First-principles data

the AgCuO(100) surface (P4322, #95) (13.2 Å film) was studied in LAK, where its electron affinity χ equals 5.4 eV. Within PBE+D3(BJ), a free-standing 2D crystal of α-SnO (4 layers) is found to have an electron affinity χ of 3.9 eV. Experimentally, SnO (P4/nmm) has an electron affinity of 3.8 eV (printed film about 4 nm thick, UPS). the YScInN3(11-20) surface (P3m1, #156) (10.1 Å film) was studied in HSE06 hybrid DFT, where its electron affinity χ equals 2.3 eV. Within DFT (PBEsol), the HfO2(100) surface (Pca21, #29) (10.5 Å film) is found to have an electron affinity χ of 3.0 eV. When HfO2 (phase not stated) is measured, the electron affinity is 2.7 eV.